We ran r2SCAN on an O atom (bonded to 2 In and 2 Ga; 2.78 Å from the defect) at an O vacancy holding one H (charge -1; as H on metal; the missing O was bonded to 3 Ga; nearest metals Ga at 1.9 Å, Ga at 2.4 Å, Ga at 2.5 Å, Ga at 2.7 Å and Zn at 3.4 Å) in InGaZnO4 quenched into the amorphous state at 3 K ps⁻¹ (remark: not checked against measurements; a learned potential made the glass; it may ionize in a larger cell; metals trap two of the electrons, and in HSE06 such forms are almost never as stable as charge +1; without the cell's charged background, about 0.2 eV higher per unit of positive charge; with the core hole its sign may differ) and found that its initial-state O 1s core-level shift (CLS) from the mean O binding energy in the defect-free film is 0.70 eV and its ΔEB(O 1s, initial state) with respect to the same site in the defect-free cell is -0.02 eV.